First-principles data

| Compound | Space group | Theory | Quadrupole coupling size (O) [MHz] | Highest NQR line (O) [MHz] |
|---|---|---|---|---|
| YAg6O8Cl | #225 | DFT (r2SCAN) | 7.41 | 2.22 |